Computed values

lead indium telluride (Pb5InTe4) (I4/mmm)
functional: PBEsol
energy of formation: -0.2 eV/atom

Ti2V5C4N3 (R-3m)
functional: PBEsol
phonon-limited resistivity at 300 K: 69 μΩ cm

gallium aluminum oxide (GaAlO3) (R-3), temperature: 300
functional: Boltzmann equation in PET-MAD, on a structure that the potential relaxed and DFT didn't
share of the lattice thermal conductivity that is tunnelling between modes at 300 K by the Boltzmann equation in a learned potential: 3.16 %
share of the heat-carrying phonons' scattering that is by four-phonon collisions at 300 K by the Boltzmann equation in a learned potential: 4.5 %
free path beyond which half of the heat is carried at 300 K by the Boltzmann equation in a learned potential: 50.8 nm
lattice thermal conductivity along a at 300 K by the Boltzmann equation in a learned potential: 14.18 W/(m K)
lattice thermal conductivity along b at 300 K by the Boltzmann equation in a learned potential: 14.18 W/(m K)
lattice thermal conductivity along c at 300 K by the Boltzmann equation in a learned potential: 16.64 W/(m K)

lanthanum gold oxide (LaAuO2) (R-3m)
functional: G0W0@r²SCAN, before the exciton
calculated band gap by G0W0, before the exciton: 4.06 eV

ordered VGa0.5Al2.5 (P4/mmm)
functional: r2SCAN
volume: 14 Å³/atom

Mo3O7F2 (Cmcm)
functional: r2SCAN
calculated band gap: 0.0 eV

WB6O12 (Pnnm), (101) surface plane
functional: r2SCAN
surface energy: 0.6 J/m2

Na2Si2O5 (disodium disilicate) (I41)
functional: r2SCAN
electronic permittivity: 2.23
lowest optical vibration: 69 cm⁻¹
highest vibration at Γ, with the longitudinal shift: 1132 cm⁻¹
polar coupling factor 1/ε∞ − 1/ε0: 0.243

Y2Si3O3N4 (P-421m), temperature: 300
functional: Boltzmann equation in PET-MAD, on a structure that the potential relaxed and DFT didn't
mean lattice thermal conductivity at 300 K by the Boltzmann equation in a learned potential: 3.79 W/(m K)
lattice thermal conductivity in its best direction at 300 K by the Boltzmann equation in a learned potential: 4.15 W/(m K)
lattice thermal conductivity in its worst direction at 300 K by the Boltzmann equation in a learned potential: 3.06 W/(m K)
ratio of the best direction's lattice thermal conductivity to the worst's at 300 K by the Boltzmann equation in a learned potential: 1.36
mean lattice thermal conductivity with one isotope of each element at 300 K by the Boltzmann equation in a learned potential: 3.80 W/(m K)
mean width of the phonons, as a share of their frequency, at 300 K by the Boltzmann equation in a learned potential: 2.59 %

In4Sn2Bi (I4/mmm)
functional: r2SCAN
root-mean-square Fermi velocity: 11.10 10⁵ m/s
plasma frequency along a: 7.97 eV
plasma frequency along b: 7.97 eV
plasma frequency along c: 6.29 eV

ordered W0.5Mo0.5O3 (R3), (02-21) surface plane
functional: r2SCAN
surface energy: 0.7 J/m2

iridium telluride (IrTe3) (P21/c), (001) surface plane
functional: r²SCAN+rVV10
surface energy: 0.6 J/m2

Y2Zr2O7 (Ama2)
functional: r2SCAN
remark: without LO-TO splitting
top optical phonon: 793 cm-1

lithium rhodium oxide (LiRhO2) (I41/amd), carriers: holes
functional: HSE06
remark: or more
hole mass in HSE06, in the heaviest direction: 50 mₑ

Ba2PbSbO6 (C2/m), (101) surface
functional: r2SCAN
surface energy: 0.5 J/m2

PrSiS3 (P21/c)
functional: r²SCAN+rVV10
density: 3.90 g/cm³
energy above competing phases: 1 meV/atom